Computed values

formula; space group; case; functional; remark; result; measured
FePdNi; Imm2; -; MACE-MPA-0 (machine-learned potential); -; average volume per atom 13 A^3/atom; -
trigonal MoHfCN; #156; point defect V_Hf^0, 36-atom cell; LDA; -; N(E) within ~0.4 eV of E_F 0.306 states/eV per atom; -
rhombohedral BiSnSbTe4; #160; -; LDA; -; lowest Γ-point phonon frequency excluding acoustic modes (imaginary reported as negative) 35.90 1/cm; -
Na4LiF5; R-3m; neutral Na vacancy (site 1 of 2), 30-atom cell; GGA-PBEsol; -; "mean outward relaxation of the nearest neighbours around the defect 0.138 Å; max. displacement of host atoms 0.141 Å"; -
SnPb2GeSe4; P4/mmm; -; GGA-PBEsol; doubtful: the cell and its end members may not have kept one structure; mixing enthalpy with respect to Pm-3m SnPb3Se4 and Pm-3m SnGe3Se4 35.50 meV/atom; -
rhombohedral BAlAsSb; #160; (11-20) face, 7.7 Å film; HSEsol; -; VBM depth below vacuum 5.4 eV; -
hexagonal MoTiS4; #187; point defect Mo_Ti^0, 24-atom cell; PBE+D3(BJ); -; N(E) within ~0.4 eV of E_F 0.340 states/eV per atom; -
Zn4S3Te; P3m1; (11-20) surface, 9.8 Å film; PBE0@PBE; -; calculated smallest direct gap 3.300 eV; -
orthorhombic Na5KS6; #38; point defect V_Na^0 (site 1 of 3), 36-atom cell; WC; doubtful; "total spin moment per cell 0.002 μ_B; largest local spin magnetic moment μ_spin 0.001 μ_B"; -
MoSe2; -; point defect P_Se in a sheet, 12.5% P; GGA-PBEsol; doubtful: the moment doesn't fit the electron count, so bands are partly filled on this k-mesh; "total spin moment per cell 0.871 μ_B; largest local spin magnetic moment μ_spin 0.135 μ_B"; -
hexagonal SrNaAs; #189; (10-10) face, 6.7 Å film; PW91; -; VBM depth below vacuum 2.9 eV; -
rhombohedral LaGaO3; R-3c; -; GGA-PBEsol; -; "lattice parameter a 5.526 Å; unit cell dimension c 13.27 Å; volumetric mass density 7.283 g/cm^3; mean NN distance 2.060 Å; smallest interatomic separation 1.975 Å"; "a = 5.579, c = 13.54 Å (high-temperature, LaAlO3 type, high-temperature phase, hexagonal axes); LaGaO3 (perovskite, Pnma): density 7.208 g/cm³ (from unit-cell volume)"